Simulation summary

* alpha-germanium telluride: r2SCAN formation energy per atom -0.03 eV per atom; vs observed: formation enthalpy -7.8 kcal/mol (298 K)
* IrAu8 in No. 139: r2SCAN formation energy per atom 0.16 eV per atom
* Mg3O(OH)4 in No. 164: r²SCAN+rVV10 formation energy per atom -2.08 eV per atom
* BaThSb2 in I41/amd: r2SCAN formation energy per atom -1.20 eV per atom
* Zr2Be17 in No. 166: r2SCAN formation energy per atom -0.26 eV per atom
* ordered CuAlTe1.5S0.5 in No. 5: r²SCAN+rVV10 formation energy per atom -0.51 eV per atom
* SrMg2P2 in No. 164: r2SCAN formation energy per atom -1.16 eV per atom
* Ba3Sc2F12 in P4/mbm: r2SCAN formation energy per atom -4.28 eV per atom
* BaMoF7 in No. 14: r²SCAN+U formation energy per atom -3.15 eV per atom
* Sc3Si5 in No. 189: r²SCAN+rVV10 formation energy per atom -0.65 eV per atom; vs observed: Sc3Si5 (AlB2 type, P6/mmm): formation enthalpy -569 kJ/mol (298 K)
* K2SrBe2F8 in No. 166: r2SCAN formation energy per atom -3.60 eV per atom
* DyPt2Si2 in No. 139: r2SCAN formation energy per atom -1.10 eV per atom